First-principles data

According to HISS, the (001) surface of BaTiO3 (C2/m) (12.1 Å film) has an E_vac − E_VBM of 7.63 eV.

At the PBEsol+D3 level, a neutral Se vacancy in a sheet of InSbSeTe2 (35-atom cell, from the pure elements) (remark: doubtful: it includes the strain energy of another functional's geometry) shows a formation energy E_f of 2.43 eV.

According to HSE06, Mn2FePtNiPd7 (Cm) (remark: doubtful: it includes the strain energy of another functional's geometry) has a ΔH_f of -0.48 eV/atom.

According to r²SCAN+D3(BJ), a 2D sheet of CuP2BiSe6 (R-3) (1 layer) has an orientationally averaged effective hole mass (harmonic average) of 0.978 m_0.

According to BEEF-vdW, the Cl_S defect in TiSn3S4Te4 (C2/m) (1 in 12) (remark: doubtful: it includes the strain energy of another functional's geometry) has a substitution energy E_sub of -0.97 eV.

At the HSE06 level, Pb substituting for Ga (site 2 of 3) in La2IrPt3Ga4 (C222) (1 in 12) shows an average DOS within approximately ±0.4 eV of the Fermi level of 0.433 states/eV per atom.

According to HSE06, Zr3FeCu (C2/m) has an average DOS within approximately ±0.2 eV of the Fermi level of 0.674 states/eV per atom.

At the r2SCAN level, the neutral V_O defect in CsRb2IrO4 (I-4m2) (32-atom cell, from the pure elements) shows a formation energy E_f of 1.94 eV.

At the r2SCAN level, the (100) face of MgY4Te5 (I4/m) (9.6 Å film) shows an average DOS within approximately ±0.2 eV of the Fermi level of 0.503 states/eV per atom.

At the HSE12s level, Pt2Ni5Ga2 (C2/m) shows an average DOS within approximately ±0.2 eV of the Fermi level of 0.562 states/eV per atom.

At the r²SCAN+D3(BJ) level, a 2D sheet of AsP3 (Cm) (3 layers) (remark: doubtful) shows a CBM depth below vacuum of 4.90 eV.

According to r2SCAN, the neutral V_Sc defect in Sc2SbBi (R-3m) (28-atom cell) has an average DOS within approximately ±0.4 eV of the Fermi level of 0.290 states/eV per atom.